First-principles data

ZrTiH₂ in Pmmm
functional: RPBE
remark: without LO-TO splitting
highest zone-center phonon: 1320 cm⁻¹

Pb₃SeO₆ in Cmcm, lattice fixed to that of Pb₃SO₆
functional: HSE06@PBE
calculated band gap: 2.96 eV

Ag6InSn in P4/mmm, -1% uniaxial strain along [001]
functional: LDA
density of states within about 0.2 eV of the Fermi level: 0.300 states/eV per atom

Pb₂Bi₂Te₅ in Cm
functional: PET-MAD-S 1.6 (machine-learned potential)
volume: 36.9 Å³ per atom

LaPrV₂O₆ in P4/mmm
functional: r2SCAN
remark: doubtful: it includes the strain energy of another functional's geometry
formation energy: -3.22 eV per atom

NaBiF6 in Fm-3m, on the lattice of NaSbF6
functional: HSE06
calculated smallest direct gap: 5.070 eV

delafossite AgTaN₂
functional: PET-OMat-S (machine-learned potential)
shear modulus (Hill average): 50.70 GPa
Young's modulus (Hill average): 138.6 GPa
elastic constant C11: 321.0 GPa
elastic constant C12: 84.34 GPa
elastic constant C13: 93.70 GPa
elastic constant C33: 376.2 GPa

Sn3GeO8 in C2/m, -3% uniaxial strain along [100]
functional: PBE
longest distance from Sn to its first shell of neighbours: 2.110 Å
mean transverse strain: 1.014 %